Computed values

B3LYP-D4/C-PCM predicts that the intermediate in the aqueous cleavage of the Al-Sb bond of AlCl2(H2O)-SbH2 (a cluster model of AlSb) by HBr (3 further explicit waters, etchant at 1 mol/L, its parts already together, direct path with no adduct; at this point: with the bond whole and no new group other than water on the metal) has an Al–Sb distance to the leaving group of 3.280 angstrom.